Simulation summary

crystal & system & method & remark & result \\
\hline
gaseous MgCl(NHMe) & name: chloro(methylamido)magnesium & G0W0@ωB97X-D3(BJ)//ωB97X-D3(BJ) & not checked against measurements & binding energy of occupied level 8, counted from the highest, with levels of like energy grouped 21.2 eV; binding energy of occupied level 9, counted from the highest, with levels of like energy grouped 24.0 eV; binding energy of occupied level 10, counted from the highest, with levels of like energy grouped 26.3 eV \\
gaseous GaH(NH2)2 & name: diamidohydridogallium & G0W0@ωB97X-D3(BJ)//ωB97X-D3(BJ) & not checked against measurements & binding energy of occupied level 8, counted from the highest, with levels of like energy grouped 25.4 eV; binding energy of occupied level 9, counted from the highest, with levels of like energy grouped 25.9 eV; binding energy of occupied level 10, counted from the highest, with levels of like energy grouped 26.6 eV; binding energy of occupied level 11, counted from the highest, with levels of like energy grouped 26.7 eV \\